DFT results

Crystal; Symmetry; System; Method; Remark; Result
tungsten titanium silicide (WTi3Si4); Pmm2; -; PBEsol; -; density of states N(E) averaged over approximately EF ± 0.2 eV 0.502 states/eV per atom
FePtNi4 intermetallic; P3m1; biaxial ε∥ = -1%, (0001) plane; PBE; -; "density of states N(E) averaged over approximately EF ± 0.2 eV 1.338 states/eV per atom; spin polarization ratio near the Fermi energy -72.30 %; highest spin magnetic moment among all atomic sites 2.535 μ_B"
ordered Hf0.5Zr0.5Se2; P4/mmm; -; LDA; doubtful; density of states N(E) averaged over approximately EF ± 0.2 eV 0.368 states/eV per atom
aluminum phosphide (AlP); P63/mmc; -; PBE; -; "density of states N(E) averaged over approximately EF ± 0.2 eV 0.139 states/eV per atom; total energy per atom referenced to the zinc-blende (B3) structure 280.4 meV atom⁻¹"
strontium hafnium phosphide (SrHfP2); R-3m; pressurized to 2 GPa; LDA; -; "density of states N(E) averaged over approximately EF ± 0.2 eV 0.160 states/eV per atom; Fermi-surface average of vF 6.327 10⁵ m/s"
molybdenum nickel silicide (MoNiSi); F-43m; -; LDA; -; "density of states N(E) averaged over approximately EF ± 0.2 eV 1.410 states/eV per atom; Fermi-surface average of vF 1.912 10⁵ m/s; spin polarization ratio near the Fermi energy 11.64 %; highest spin magnetic moment among all atomic sites 0.556 μ_B"
Pt2Sn intermetallic; P63/mmc; pressurized to 20 GPa; WC; -; density of states N(E) averaged over approximately EF ± 0.2 eV 0.394 states/eV per atom
LaMn2Li3 intermetallic; P6/mmm; -; PBEsol; not the ground state; "density of states N(E) averaged over approximately EF ± 0.2 eV 0.929 states/eV per atom; spin polarization ratio near the Fermi energy -37.50 %; highest spin magnetic moment among all atomic sites 3.428 μ_B"
Mg2AuCd intermetallic; Fm-3m; -; LDA; -; "density of states N(E) averaged over approximately EF ± 0.2 eV 0.276 states/eV per atom; Fermi-surface average of vF 12.95 10⁵ m/s"
silver palladium tin oxide (Ag2PdSnO4); I-4m2; -; r²SCAN; -; density of states N(E) averaged over approximately EF ± 0.2 eV 0.271 states/eV per atom
Pd3Ag; I4/mmm; -; r²SCAN; -; "density of states N(E) averaged over approximately EF ± 0.2 eV 1.177 states/eV per atom; Fermi-surface average of vF 2.652 10⁵ m/s"
Fe2PtNi intermetallic; P2/m; under biaxial strain of +1.5% in the (001) plane, other dimensions fixed; PBE; -; "density of states N(E) averaged over approximately EF ± 0.2 eV 0.954 states/eV per atom; Fermi-surface average of vF 2.958 10⁵ m/s; spin polarization ratio near the Fermi energy -63.29 %; highest spin magnetic moment among all atomic sites 2.847 μ_B; mean in-plane stress (negative in compression) 6.187 GPa"
indium nitride (InN); P-6m2; -; PBEsol+SOC; -; "density of states N(E) averaged over approximately EF ± 0.2 eV 0.200 states/eV per atom; Fermi-surface average of vF 4.111 10⁵ m/s"
Cu2NiSn; Amm2; -; r²SCAN; -; density of states N(E) averaged over approximately EF ± 0.2 eV 0.409 states/eV per atom
ThAsTe; P4/nmm; -; r²SCAN; -; "density of states N(E) averaged over approximately EF ± 0.2 eV 0.256 states/eV per atom; G_Hill 37.96 GPa; modulus of elasticity (Hill average) 97.92 GPa; C11 122.5 GPa; C12 53.71 GPa; C13 57.95 GPa"
strontium ruthenium niobium oxide (Sr2RuNbO6); I4/m; biaxial ε∥ = +1.6%, (001) plane; r²SCAN; -; "density of states N(E) averaged over approximately EF ± 0.2 eV 0.290 states/eV per atom; spin polarization ratio near the Fermi energy -99.79 %; highest spin magnetic moment among all atomic sites 0.803 μ_B; strain-induced change in total energy 5.113 meV atom⁻¹; mean in-plane stress (negative in compression) 4.074 GPa"
potassium mercury tin chloride (K2HgSnCl6); P4/mmm; -; r²SCAN; -; density of states N(E) averaged over approximately EF ± 0.2 eV 0.068 states/eV per atom
Ba2PbOsO6; Fm-3m; at 3 GPa; LDA; -; "density of states N(E) averaged over approximately EF ± 0.2 eV 0.580 states/eV per atom; spin polarization ratio near the Fermi energy 59.95 %; highest spin magnetic moment among all atomic sites 1.050 μ_B"
iron cobalt lead carbide (Fe3Co3Pb2C2); P-4m2; -; PBEsol; -; "density of states N(E) averaged over approximately EF ± 0.2 eV 0.905 states/eV per atom; spin polarization ratio near the Fermi energy 8.99 %; highest spin magnetic moment among all atomic sites 0.893 μ_B; relative energy E_rel (reference: Pmmm ordering) -9.162 meV atom⁻¹"
In2Al2PSb3; R3m; on the lattice of In2Al2AsSb3; LDA; -; density of states N(E) averaged over approximately EF ± 0.2 eV 0.051 states/eV per atom
Cu6PtNi; P4/mmm; -; vdW-DF-cx; -; density of states N(E) averaged over approximately EF ± 0.2 eV 0.474 states/eV per atom
L10 NiPd; P4/mmm; +2.4% shear deformation between [100] and [001]; PBEsol; -; "density of states N(E) averaged over approximately EF ± 0.2 eV 1.697 states/eV per atom; Fermi-surface average of vF 2.720 10⁵ m/s; spin polarization ratio near the Fermi energy -76.45 %; highest spin magnetic moment among all atomic sites 0.804 μ_B"
tantalum tungsten carbide (Ta3W2C5); I4/mmm; biaxial ε∥ = +1.6%, (001) plane; PBE; -; "density of states N(E) averaged over approximately EF ± 0.2 eV 0.398 states/eV per atom; strain-induced change in total energy 13.69 meV atom⁻¹; mean in-plane stress (negative in compression) 11.90 GPa"
RuCoAl2 intermetallic; I4/mmm; -; revPBE; -; density of states N(E) averaged over approximately EF ± 0.2 eV 0.514 states/eV per atom
Ti3MoRuCo intermetallic; P4mm; under biaxial strain of +1% in the (001) plane, other dimensions fixed; PBE; -; "density of states N(E) averaged over approximately EF ± 0.2 eV 0.779 states/eV per atom; spin polarization ratio near the Fermi energy -5.04 %; highest spin magnetic moment among all atomic sites 0.615 μ_B; strain-induced change in total energy 3.306 meV atom⁻¹; mean in-plane stress (negative in compression) 4.144 GPa"
lithium gold antimonide (LiAuSb); P4/nmm; biaxial ε∥ = -2%, (100) plane; SCAN; -; density of states N(E) averaged over approximately EF ± 0.2 eV 0.476 states/eV per atom
AgZn intermetallic; P-6m2; -; WC; -; "density of states N(E) averaged over approximately EF ± 0.2 eV 0.302 states/eV per atom; Fermi-surface average of vF 11.59 10⁵ m/s"
zirconium copper oxide (ZrCu3O4); P2/m; pressurized to 1.5 GPa; PBEsol; -; "density of states N(E) averaged over approximately EF ± 0.2 eV 0.455 states/eV per atom; spin polarization ratio near the Fermi energy -57.13 %; highest spin magnetic moment among all atomic sites 0.471 μ_B"
AlIn3Sb2Bi2; Fmm2; +2% uniaxial strain along [010], other dimensions held; PBEsol; -; density of states N(E) averaged over approximately EF ± 0.2 eV 0.327 states/eV per atom
Sr2Ga3Al5; P2; -3.6% uniaxial strain along [001]; TPSS; -; density of states N(E) averaged over approximately EF ± 0.2 eV 0.228 states/eV per atom
tungsten ruthenium nitride (WRuN); P4/nmm; +2.4% uniaxial strain parallel to [100]; r²SCAN; -; "density of states N(E) averaged over approximately EF ± 0.2 eV 0.677 states/eV per atom; longitudinal stress in uniaxial tension (+) or compression (−) 11.04 GPa"
GeSiCSn; Pmm2; -; revPBE; -; "density of states N(E) averaged over approximately EF ± 0.2 eV 0.365 states/eV per atom; Fermi-surface average of vF 7.214 10⁵ m/s"